* Si-I, defect pair of N at a substitutional site and O at an interstitial site (N$_{\mathrm{Si}}$–O$_{\mathrm{i}}$), charge 0, spin 1/2, about C1 symmetry, nucleus: Si with 4 Si at 2.35 to 2.36 Å, 5.84 Å from the atom with the most spin: r2SCAN on HSE06 geometries local spin population from Voronoi analysis 0.019 electrons
* 4H-SiC in P6$_3$mc, hexagonal, Fe at an interstitial site (Fe$_{\mathrm{i}}$), 4H polytype, charge -1, spin 1/2, about C1 symmetry, nucleus: Si with 4 C at 1.87 to 1.95 Å and 1 Fe at 2.25 Å, 2.25 Å from the atom with the most spin: r2SCAN on HSE06 geometries local spin population from Voronoi analysis -0.006 electrons
* α-quartz SiO2 in P3221, Al on Si's site next to interstitial F, charge +1, spin 1/2, about C1 symmetry, nucleus: O with 1 Si at 1.66 Å and 1 Al at 1.74 Å, with the most spin: r2SCAN on HSE06 geometries (remark: a lower, rearranged state exists; HSE06, which gave the structure, may spread the hole too far) local spin population from Voronoi analysis 0.394 electrons
* beta-Si$_3$N$_4$, Hf-for-Si substitution (HfSi), charge -1, spin 1/2, about Cs symmetry, nucleus: Hf with 5 N at 2.00 to 2.72 Å, part of the defect and with the most spin: PBEsol on HSE06 geometries local spin population from Voronoi analysis 0.340 electrons
* monoclinic HfO2 in P21/c, interstitial F next to interstitial H, charge +1, spin 1/2, about C1 symmetry, nucleus: Hf with 7 O at 2.05 to 2.32 Å and 1 F at 2.22 Å, 2.21 Å from the atom with the most spin: r2SCAN on HSE06 geometries local spin population from Voronoi analysis -0.003 electrons
* zincblende SiGe, Fe at an interstitial site (Fe$_{\mathrm{i}}$), an ordered alloy, charge +1, spin 3/2, about C3v symmetry, nucleus: Si with 4 Ge at 2.38 to 2.44 Å and 1 Fe at 2.50 Å, 2.5 Å from the atom with the most spin: HSE06 local spin population from Voronoi analysis 0.004 electrons, s-orbital spin population in the atom's PAW sphere -0.002 electrons, integrated p spin density inside the atomic PAW sphere -0.002 electrons, d-projected spin magnetization within the atom's PAW sphere 0.003 electrons